Calculated properties

Q: What does TASK give for near-interface Ti_Si in SiO2/4H-SiC (polar faces) (1.3 Å into the amorphous SiO2 from interface 2, the C face, (000-1), of 4H-SiC against SiO2, at a site bonded to 1 C + 3 O) (remark: one site in one model; shallow levels aren't counted)?
A: The charge state of lowest formation energy for E_F from E_v to E_c of 4H-SiC is 0.00 e.